Simulation summary

r²SCAN run on Ta3AlC2 [P63/mmc], (0001) surface, slab: large finished: adsorption energy of CO by r2SCAN = -2.891 eV
r²SCAN run on TiN(100) slab, slab: large finished: adsorption energy of CO by r2SCAN = -0.749 eV
r²SCAN run on Mn6Co5Ga(010) slab [Cmmm] finished: adsorption energy of CO by r2SCAN = -1.70 eV, adsorption energy of C by r2SCAN = 1.64 eV, adsorption energy of C less that of CO by r2SCAN = 3.34 eV
r²SCAN run on Nb3GeC(130) slab [Cmcm] finished: adsorption energy of CO by r2SCAN = -1.873 eV